Calculated properties

- amorphous ZrSiO4, reaction Si-O + H2 → Si-H + H-O of one molecule with one Si-O bond, at one 1.64 Å bond picked as typical, with the attacked Si bonded to 4 O, and the leaving O to 2 Si at an angle of 120° to the bond, in the product: r2SCAN+rVV10 (remark: a learned potential made the glass; other bonds change too) Bader charge on the attacked Si atom 3.10 e, Bader charge on the leaving O atom -1.45 e, net atomic charge of the molecule's attacking H from Bader analysis -0.65 e, QTAIM charge of the transferred H atom 0.65 e
- Ta2N (P-3m1), free-standing 0.47 nm thick (01-11) film, 6 atomic layers, both faces Ta-terminated and cut 0.18 Å above the next N layer: PBEsol + non-self-consistent spin-orbit coupling on rescaled r2SCAN geometries electronic density of states at the Fermi energy, N(E_F) 0.503 states/(eV atom)
- the reaction CH3CH2OH* → CH2CH2OH* + H* on Ru(0001) precovered with 1.3 dmpd per nm², 1.59 nm² cell, dmpd: 2,4-dimethylpentadienyl: r2SCAN+rVV10//rev-vdW-DF2 (remark: not checked against measurements) reaction energy at infinite separation of the adsorbed species -0.23 eV
- hydrogen-covered InN(0001), reaction GeH4(g) + H* → GeH3* + H2(g) (exchange with a surface group; the molecule's H atom bonds to the surface group's H atom, and the rest of the molecule stays on the surface) at a surface In atom, H adatoms at 0.75 per surface atom, 1.30 nm² cell: transition-state theory on r2SCAN+rVV10 (remark: not checked against measurements) decadic logarithm of the rate per available site in 1/s, from the gas phase over the barrier, at 1 Torr and 400 °C 1.5, decadic logarithm of the rate per available site in 1/s, from the gas phase over the barrier, at 1 Torr and 550 °C 1.9, decadic logarithm of the rate per available site in 1/s, from the gas phase over the barrier, at 1 Torr and 700 °C 2.1, log10 k (s⁻¹) for barrier crossing from the adsorbed state, 400 °C 6.4, log10 k (s⁻¹) for barrier crossing from the adsorbed state, 550 °C 7.3, log10 k (s⁻¹) for barrier crossing from the adsorbed state, 700 °C 8.0
- dissociation of MoO2Cl2(AsH3) into MoO2Cl(AsH3) and Cl in the gas phase: CCSD(T)//ωB97X-D3(BJ) (remark: not checked against measurements; some of this molecule's thresholds have a large triples correction) 0 K bond dissociation energy 3.43 eV
- m-hafnium oxide, tin-calcium pair (Sn_Hf–Ca_Hf), charge -1, spin 1/2, about C1 symmetry, nucleus: O with 1 Sn at 2.00 Å, 1 Hf at 2.09 Å, 1 O at 2.16 Å and 1 Ca at 2.44 Å, with the most spin: DD-PBE0 on HSE06 geometries (remark: this charge is never the stable one) Fermi contact hyperfine coupling a_iso of ¹⁷O -44.7 MHz, anisotropic ¹⁷O hyperfine coupling constant b (A∥ = a + 2b) -78.6 MHz, integrated spin magnetization in the atom's Voronoi volume 0.488 electrons
- zincite (zinc oxide), substitutional indium on the zinc site (In_Zn), net charge +1 e: PBEsol (partly with r2SCAN force constants) + T-matrix (remark: not checked against measurements; the defect's scattering is probably a little low; a charged defect's resonance can depend on the cell's size) lowest phonon resonance frequency (sharp or broad resonance) in the scattering phase shifts 2.3 THz
- isolated Sb atom adsorbed at the B-type ledge of Ir(111) (triangular microfacet geometry): transition-state theory on r2SCAN+rVV10 (remark: this method missed its lab check on barriers; the program warned about an electronic state) adatom jump rate per path on the terrace at 25 °C 4e+06 s⁻¹, adatom jump rate per path on the terrace at 100 °C 5.7e+07 s⁻¹, adatom jump rate per path on the terrace at 250 °C 1.2e+09 s⁻¹, adatom jump rate per path on the terrace at 400 °C 6.3e+09 s⁻¹
- amorphous Si40O70 (SiOₓ, x = 1.75), reaction Si-O + H2 → Si-H + H-O of one molecule with one Si-O bond, at one 1.63 Å bond picked as typical, with the attacked Si bonded to 3 O and 1 Si, and the leaving O to 2 Si at an angle of 144° to the bond, with the molecule beside it, before it reacts: r2SCAN+rVV10 (remark: the glass is a bond-switching model) distance of the departing oxygen atom from the attacked silicon atom 1.63 Å, separation between the Si under attack and the incoming molecule's attacking H 4.11 Å, H(attacking)–H(transferred) distance 0.75 Å, interatomic distance between the departing O and the migrating H 3.69 Å
- hydroxylated hexagonal La2O3(0001) surface with 10.0 OH/nm², band of the O-H stretch of hydrogen-bonded OH bonded to three La (one mode per cell) at the reacting site after the step O-H* + O-HfCl3* → (O)2HfCl2* + HCl (earlier: HfCl4 binds at O-H and loses Cl as HCl), cell covering 1.2 square nanometres: r2SCAN+rVV10 (remark: one of several forms of this termination; the product may have lower forms) mean length of the bonds involved in the stretch 0.976 Å, Cartesian force constant of the bonded pair projected onto the bond axis 43.2 eV/Å², d(H···O) 1.95 Å
- theta-Al2O3 (C2/m), Mg on Al's site next to Mg on Al's site, in its lowest form at each charge: HSE06 (remark: the supercell may bias an open shell's anisotropy; its two charges lie on unlike sites or axes; not checked against measurements) (+1/0) charge transition level above the VBM at -1.5% hydrostatic volume change 0.497 eV, (+1/0) charge transition level above the VBM at +1.5% hydrostatic volume change 0.548 eV, defect level E(+1/0) − E_v, (001) biaxial strain of -2% 0.364 eV, defect level E(+1/0) − E_v, uniaxially stressed along [100] to -1% strain 0.436 eV, defect level E(+1/0) − E_v, uniaxially stressed along [100] to +1% strain 0.617 eV
- Co (cobalt) (P6_3/mmc), unsupported (0001) film with a thickness of 0.79 nm, made, 4 atomic layers thick, top surface covered by an ordered chlorine overlayer at 9.6 atoms nm⁻², T = 300 K, current ∥ [11-20]: PBEsol (remark: not checked against measurements; a lower magnetic state may have been missed; the adsorbed atoms are so close that they probably repel and overlap) ballistic conductance per unit width at E − E_F = -0.2 eV 9.08 G₀/nm, ballistic conductance per unit width at E − E_F = -0.1 eV 8.96 G₀/nm, ballistic conductance per unit width at E − E_F = +0.1 eV 10.8 G₀/nm, ballistic conductance per unit width at E − E_F = +0.2 eV 11.3 G₀/nm
- cubic gallium arsenide, substitutional iridium on the gallium site (Ir_Ga), charge state +1, 1 unpaired electron, free-carrier scattering neglected, defect concentration 1 × 10²⁰ cm⁻³: r2SCAN + T-matrix and Boltzmann transport (remark: this method missed its lab check on dopants that give free carriers; the defect's scattering is probably a little low; leaves out scattering by the defect's spin or reorientation; rough, as its electronic state depends on the k-points) average phonon-defect relaxation rate 1/τ at 0.5 THz, force-constant change only 0.57 ns⁻¹, average phonon-defect relaxation rate 1/τ at 1 THz, force-constant change only 30 ns⁻¹, average phonon-defect relaxation rate 1/τ at 1.5 THz, force-constant change only 170 ns⁻¹, average phonon-defect relaxation rate 1/τ at 2 THz, force-constant change only 50 ns⁻¹, average phonon-defect relaxation rate 1/τ at 3 THz, force-constant change only 52 ns⁻¹, average phonon-defect relaxation rate 1/τ at 4 THz, force-constant change only 8.8 ns⁻¹
- monoclinic zirconia, substitutional yttrium on the zirconium site (Y_Zr), charge +1, spin 1, about C1 symmetry, nucleus: Y with 7 O at 2.17 to 2.37 Å, part of the defect, 2.37 Å from the atom with the most spin: PBEsol on HSE06 geometries (remark: a lower, rearranged state exists) integrated spin magnetization in the atom's Voronoi volume -0.005 electrons
- low-density non-crystalline InGaZnO4 (mass density 4.75 g/cm³), Zn atom (bonded to 4 O; 3.33 Å from the defect) at interstitial H (charge +1; as a hydroxyl; nearest metals Ga at 2.4 Å, Zn at 2.6 Å, In at 2.7 Å, Ga at 3.2 Å and Zn at 3.3 Å): LAK on r2SCAN geometries (remark: such values missed their lab check; a learned potential made the glass; includes a lasting rearrangement of the glass) C_Q(⁶⁷Zn) -14.6 MHz
- amorphous indium gallium zinc oxide with an atomic ratio of In:Ga:Zn = 1:2:1, Ga atom (bonded to 4 O; 2.53 Å from the defect) at interstitial H (charge -1; as H on metal; nearest metals In at 1.7 Å, Ga at 2.5 Å, Ga at 3.1 Å, Ga at 3.1 Å and In at 3.2 Å): LAK on r2SCAN geometries (remark: such values missed their lab check; a learned potential made the glass; usually not the lowest form at this charge) ⁷¹Ga NMR quadrupolar coupling parameter C_Q -18.8 MHz